{"formula": "Cr3Te4", "sg": "C2/m", "xc": "r2SCAN", "average volume per atom [A^3/atom]": 25.1}